HSE06 run on In4AsSb3 in Amm2 (remark: doubtful: it includes the strain energy of another functional's geometry) finished: energy difference ΔE with respect to the Pmm2 ordered configuration = 3.798 meV/atom
HSE06 run on Ti2SSe3 in P21/m (remark: doubtful: it includes the strain energy of another functional's geometry) finished: energy difference ΔE with respect to the Pmm2 ordered configuration = -5.312 meV/atom
HISS run on ZnBeSeTe in I-4m2 (remark: doubtful: it includes the strain energy of another functional's geometry) finished: energy difference ΔE with respect to the Pmm2 ordered configuration = 6.720 meV/atom